BaMg2Zn2 (space group Cmmm) / PET-OMat-S (machine-learned potential) / softest optical mode frequency at q = 0 (negative if unstable) 55.23 cm-1
rhombohedral Ni4Cu3 (space group No. 146), constrained to the Pt4Cu3 lattice / r²SCAN / softest optical mode frequency at q = 0 (negative if unstable) 64.82 cm-1
HfZr2Ru3Fe3Si3 (space group Imm2) / HISS / mh* (harmonic average over directions) 0.286 m_e / G_VRH 145.5 GPa / Hill Young's modulus EH 363.1 GPa / frequency of the highest optical mode at Γ in the computed cell 363.4 cm-1 / mixing enthalpy with respect to F-43m ZrRuFeSi and F-43m HfRuFeSi -0.105 meV/atom / VRH Poisson's ratio 0.248
rock-salt TaC (space group Fm-3m), +1.5% uniaxial strain along [111] / N12 (remark: without LO-TO splitting) / highest Γ-point phonon frequency 587 cm-1
rhombohedral HgSn4S5 (space group No. 166) / MACE-MPA-0 (machine-learned potential) (remark: without LO-TO splitting) / highest Γ-point phonon frequency 217 cm-1
rhombohedral Mg2AuCu3 (space group No. 166) / LAK / volume per atom 16 Å3/atom
rhombohedral Hf3S2SeTe3 (space group No. 146) / optB88-vdW (remark: doubtful: it includes the strain energy of another functional's geometry) / formation energy -1.3 eV per atom
cubic NbRhCu4 (space group No. 216), under an applied pressure of 9 GPa / r2SCAN-L / volume per atom 12 Å3/atom